Computed values

[DFT (PBE)] 4H-SiC, initial space group P63mc, form 1 (remark: doubtful: it includes the strain energy of another functional's geometry): ΔE relative to P3m1 = -550.6 meV/atom